Sc2SSe2 [Immm] was studied in r²SCAN, where its lowest zone-center optical phonon frequency (negative if imaginary) equals 107.9 cm^-1, its mean κ_lat (T = 300 K) equals 9.711 W m-1 K-1 and its average lattice thermal conductivity of the isotopically pure crystal at 300 K equals 9.905 W m-1 K-1. Within GGA-PBEsol, Ca6ZrO8 [Fm-3m] is found to have a lowest zone-center optical phonon frequency (negative if imaginary) of 116.5 cm^-1, a mean electronic dielectric constant ε_∞ of 3.716, a mean κ_lat (T = 300 K) of 6.906 W m-1 K-1, an average lattice thermal conductivity of the isotopically pure crystal at 300 K of 6.970 W m-1 K-1, a zero-frequency electronic refractive index (directional average) of 1.928 and an optical birefringence (extraordinary minus ordinary) of 0.000.